{"formula": "Pt8GeSi7", "sg": "Pm", "case": "biaxially strained by +3% in the (100) plane", "xc": "PBEsol", "largest Pt–ligand distance in the first coordination shell [Å]": 3.086, "out-of-plane strain normal to (100) [%]": -2.733}
{"formula": "w-AlN", "case": "biaxially strained by -0.8% in the (10-10) plane", "xc": "PBE", "c lattice constant [Å]": 4.984, "crystallographic density Dx [g/cm^3]": 3.225, "average nearest-neighbor distance [Å]": 1.897, "minimum distance from N to its nearest neighbors [Å]": 1.897, "largest N–ligand distance in the first coordination shell [Å]": 1.907, "out-of-plane strain normal to (10-10) [%]": 0.489, "expt.": "unstrained AlN (cph, P63mc): a = 3.11, c = 4.965 Å; unstrained AlN (wurtzite, P63mc): density = 3.3 g/cm³ (298 K)"}